[HSE06+D3(BJ)] In3Se4 [R-3m], Ir substituting for In (6-fold site), 1 in 12: electronic density of states near the Fermi level (within about 0.4 eV) = 0.192 states/eV per atom
[r2SCAN] GaAl5N5As [Cm, #8]: electronic density of states near the Fermi level (within about 0.4 eV) = 0.030 states/eV per atom
[HSE06] BaPdSn3 [I4mm, #107], neutral Pd self-interstitial, supercell of 25 atoms: electronic density of states near the Fermi level (within about 0.4 eV) = 0.282 states/eV per atom
[WC] Ti2CuAl3 [P3m1, #156]: electronic density of states near the Fermi level (within about 0.4 eV) = 0.716 states/eV per atom
[HSE06] SnAg [P63/mmc]: electronic density of states near the Fermi level (within about 0.4 eV) = 0.341 states/eV per atom
[r2SCAN+rVV10] HfTaS2Te2 [P3m1, #156], neutral Ta self-interstitial, supercell of 24 atoms: electronic density of states near the Fermi level (within about 0.4 eV) = 0.345 states/eV per atom
[HSE06] SrLa3Ti4O12 [Pmm2, #25], F substituting for O (site 2 of 6), 1 out of 24: electronic density of states near the Fermi level (within about 0.4 eV) = 0.293 states/eV per atom
[optB86b-vdW] TiFe4Zn [F-43m, #216], Mg substituting for Zn, 1 out of 4 (remark: doubtful): electronic density of states near the Fermi level (within about 0.4 eV) = 0.879 states/eV per atom, spin polarization near the Fermi level = -6.27 %, total spin magnetic moment of the cell = 23.46 μ_B, largest atomic spin magnetic moment = 1.733 μ_B
[PBEsol] FeCo7Ni2 [P3m1, #156], Zn substituting for Co (site 3 of 7), x_Zn = 14.3%: electronic density of states near the Fermi level (within about 0.4 eV) = 0.938 states/eV per atom, spin polarization near the Fermi level = -46.38 %, largest atomic spin magnetic moment = 2.340 μ_B
[r2SCAN+rVV10] Fe2CoSnN [P4/mmm], neutral Co vacancy, 30-atom cell: electronic density of states near the Fermi level (within about 0.4 eV) = 0.616 states/eV per atom, spin polarization near the Fermi level = -34.10 %, total spin magnetic moment of the cell = 30.02 μ_B, largest atomic spin magnetic moment = 2.307 μ_B
[HSE06] VTa4NbC6 [P3m1, #156], Mn substituting for vanadium, 1 out of 4: electronic density of states near the Fermi level (within about 0.4 eV) = 0.272 states/eV per atom, spin polarization near the Fermi level = 2.27 %, total spin magnetic moment of the cell = 6.512 μ_B, largest atomic spin magnetic moment = 3.546 μ_B
[r2SCAN] MgRhNiIn [F-43m, #216], neutral H in an interstitial position, supercell of 32 atoms (remark: doubtful): electronic density of states near the Fermi level (within about 0.4 eV) = 0.420 states/eV per atom